DFT results

Within PBE, FeCo2Ni intermetallic in Cmmm ((001) biaxial strain, ε = -0.5%) is found to have a magnetic moment of 1.6 μB/atom. TiN (titanium nitride) in Fm-3m (keeping the HfN lattice) was studied in PBE, where its density of states N(E) averaged over approximately E_F ± 0.2 eV equals 0.574 states/eV per atom, its ⟨v_F⟩ equals 5.546 10⁵ m/s, its G_Hill equals 95.58 GPa, its E_Hill equals 220.6 GPa, its elastic stiffness constant C11 equals 187.8 GPa and its elastic stiffness constant C12 equals 65.48 GPa. In experiments on unstrained TiN (cubic, Fm-3m), the shear modulus is 192 GPa and the Young's modulus is 370 GPa.